[HSE06 (partly with r2SCAN force constants) + T-matrix and Boltzmann transport] 3C-SiC, substitutional Mg on the C site (MgC), q = +4, Mg relaxed off-site to a vacancy–interstitial-like geometry, no electron–phonon scattering, defect density 1e20 cm⁻³ (remark: the same calculation in r2SCAN missed its lab check on dopants that give free carriers; the defect's scattering is probably a little low; may not be converged in the phonon mesh; from a small supercell, whose images affect the defect strongly): lattice thermal conductivity at 300 K (free paths limited by boundaries to 20 nm) = 26.8 W/(m K), lattice thermal conductivity at 300 K (free paths limited by boundaries to 100 nm) = 52.3 W/(m K), lattice thermal conductivity at 300 K (free paths limited by boundaries to 1000 nm) = 80.3 W/(m K)
[HSE06 (partly with r2SCAN force constants) + T-matrix and Boltzmann transport] w-AlN, Si interstitial defect (Si_i), 1E20 defects/cc, defect charge +2, free-carrier scattering off (remark: the same calculation in r2SCAN missed its lab check on dopants that give free carriers; the defect's scattering is probably a little low; rough, as a distortion around the defect is nearly unstable): lattice thermal conductivity at 300 K (perpendicular to c) = 120 W/(m K), lattice thermal conductivity at 300 K (along c) = 99.8 W/(m K)